Calculated properties

- monoclinic La-Ag-Al compound La2Ag2Al (space group C2/m, #12): r2SCAN bulk modulus B0 54 GPa